Simulation summary

* GeTiSe3 in R-3: HSE06+D3(BJ) (remark: doubtful: a missing or small moment may come from starting with too little spin, or none) magnetic moment per atom 0.00 μ_B/atom
* trigonal BaAl₂Hf₂O₈ in P-3, lattice parameters set to BaAl₂Ti₂O₈ values: LDA+U computed band-gap energy 4.21 eV